We ran r2SCAN meta-GGA on Sc2ZnGa3 (Fmmm, #69) and found that its interband ε2 (3 eV) is 17 and its interband ε2 (5 eV) is 12.

We ran r2SCAN meta-GGA on SrRh6Sb4 (P-6m2, #187) and found that its interband ε2 (0.5 eV) is 35, its interband ε2 (0.75 eV) is 29, its interband ε2 (1 eV) is 23, its interband ε2 (1.25 eV) is 25, its interband ε2 (1.5 eV) is 24 and its interband ε2 (2 eV) is 21.

We ran r2SCAN+rVV10 on Ba2AgSb (Amm2) and found that its interband ε2 (0.5 eV) is 8.1, its interband ε2 (0.75 eV) is 5.1, its interband ε2 (1 eV) is 6.6, its interband ε2 (1.25 eV) is 18, its interband ε2 (1.5 eV) is 15 and its interband ε2 (2 eV) is 7.1.

We ran r2SCAN meta-GGA on CaZn5Al2 (Immm, #71) and found that its interband ε2 (0.5 eV) is 55, its interband ε2 (0.75 eV) is 47, its interband ε2 (1 eV) is 46, its interband ε2 (1.25 eV) is 32, its interband ε2 (1.5 eV) is 26 and its interband ε2 (2 eV) is 23.

We ran r2SCAN meta-GGA on Nb3SiS6 (P6322, #182) and found that its interband ε2 (3 eV) is 12 and its interband ε2 (5 eV) is 12.

We ran r2SCAN meta-GGA on Sc6CO2N3 (C2/m, #12) and found that its interband ε2 (0.5 eV) is 5.3, its interband ε2 (0.75 eV) is 1.4, its interband ε2 (1 eV) is 0.61, its interband ε2 (1.25 eV) is 0.33, its interband ε2 (1.5 eV) is 0.20 and its interband ε2 (2 eV) is 1.6.

When LaNi2PN (Cmcm, #63) is calculated with r2SCAN meta-GGA, the interband ε2 (0.5 eV) is 50, the interband ε2 (0.75 eV) is 39, the interband ε2 (1 eV) is 25, the interband ε2 (1.25 eV) is 18, the interband ε2 (1.5 eV) is 16 and the interband ε2 (2 eV) is 12.

When Mg2NiAu4 (I4/mmm) is calculated with r2SCAN meta-GGA, the interband ε2 (0.5 eV) is 62, the interband ε2 (0.75 eV) is 86, the interband ε2 (1 eV) is 62, the interband ε2 (1.25 eV) is 37, the interband ε2 (1.5 eV) is 30 and the interband ε2 (2 eV) is 26.

When Hf2CuZn3 (Fmmm, #69) is calculated with r2SCAN meta-GGA, the interband ε2 (3 eV) is 9.9 and the interband ε2 (5 eV) is 9.8.

We ran r2SCAN meta-GGA on VRuRh2 (P4/mmm, #123) and found that its interband ε2 (3 eV) is 24 and its interband ε2 (5 eV) is 6.6.

We ran r2SCAN meta-GGA on Mg2AuGa (Fm-3m, #225) and found that its interband ε2 (0.5 eV) is 70, its interband ε2 (0.75 eV) is 97, its interband ε2 (1 eV) is 54, its interband ε2 (1.25 eV) is 24, its interband ε2 (1.5 eV) is 14 and its interband ε2 (2 eV) is 6.0.

When YPt4Ga6 (P-6m2, #187) is calculated with r2SCAN meta-GGA, the interband ε2 (3 eV) is 11 and the interband ε2 (5 eV) is 8.1.